compound	functional	remark	0 K thermochemical threshold energy [eV]
the gas-phase dissociative ionization e⁻ + AlCl2(NEtMe) → AlCl(NEtMe)⁺ (rearranged) + Cl + 2 e⁻	r2SCAN-D4//ωB97X-D3(BJ)	not checked against measurements	11.66